Calculated properties

crystal & symmetry & case & functional & remark & result \\
\hline
SnNa₄S₄ & P-42₁c & +1% uniaxial strain along [110] & PET-OMAD-S (machine-learned potential) & - & volume 23.6 Å³ per atom \\
TiWO₄ & Pmn2₁ & +3.6% shear strain between [010] and [001] & PBE & doubtful: the average over energy may be far from the value at the Fermi level itself, and can even change the other way & density of states N(E) averaged over approximately EF ± 0.4 eV 0.417 states/eV per atom \\
VZrHf₂ & Imm2 & -0.5% biaxial strain in the (001) plane & PBE & - & volume 20.5 Å³ per atom \\
ordered CdS₀.₂₅Se₀.₂₅Te₀.₅ & Pm & at 2 GPa & PW91 & - & hole conductivity effective mass (directional harmonic mean) 0.447 m_0 \\
ordered Zr₀.₂₅Ti₀.₇₅O₂ & P-4m2 & - & PBEsol & - & density ρ 4.174 g/cm3; mean nearest-neighbour distance 1.962 Å; a 3.828 Å; c lattice constant 9.849 Å; average distance from the Zr site to its 6 nearest neighbors 2.069 Å \\
Sn4S5Se2Te & Cm & +0.75% biaxial strain in the (001) plane & r2SCAN & - & longest Sn bond length in the first coordination shell 2.892 Å; relative change in the (001) interplanar spacing -0.350 % \\
WMoSSe3 & P3m1 & -3% biaxial strain in the (0001) plane & vdW-DF-C09 & - & hole conductivity effective mass (directional harmonic mean) 1.300 m_0 \\
ordered Hf₀.₅Zr₀.₅N & P-6m2 & - & r2SCAN & doubtful & average band velocity magnitude at EF 4.775 10⁵ m/s \\
Sc₂LaN₃ & P-3m1 & - & r2SCAN & - & Hill-averaged shear modulus GH 109.2 GPa; VRH Young's modulus 269.8 GPa; elastic stiffness coefficient c11 295.1 GPa; elastic stiffness coefficient c12 99.71 GPa; elastic stiffness coefficient c13 92.68 GPa \\
MoTaSe₂Te₂ & P3m1 & +2.4% biaxial strain in the (0001) plane, other dimensions held & rev-vdW-DF2 & - & density of states N(E) averaged over approximately EF ± 0.2 eV 0.523 states/eV per atom; strain energy 13.62 meV per atom; direction-averaged in-plane stress σip (positive for tension) 3.775 GPa \\
MoPd2NiGe2 & P-4m2 & -0.8% biaxial strain in the (100) plane & r2SCAN & - & direction-averaged in-plane stress σip (positive for tension) -1.038 GPa \\
Sn₈Co₄Tm & I4/mmm & - & PBE & - & ΔHf 0.10 eV/atom \\
MgSiPAs & R3m & -3% biaxial strain in the (0001) plane & LAK & - & density of states N(E) averaged over approximately EF ± 0.2 eV 0.225 states/eV per atom; average band velocity magnitude at EF 2.939 10⁵ m/s; strain energy 17.06 meV per atom; direction-averaged in-plane stress σip (positive for tension) -4.035 GPa \\
BiBaO₂Br & I4mm & +2% uniaxial strain along [110] & PBEsol & - & mean transverse strain ε_trans -0.461 % \\
NiPdSi₂ & Pmn2₁ & - & PBEsol & - & longest Pd bond length in the first coordination shell 2.802 Å \\
ordered Na₀.₅Li₀.₅S & P6₃/mmc & -1.5% biaxial strain in the (0001) plane & RPBE & - & volume 20.5 Å³ per atom \\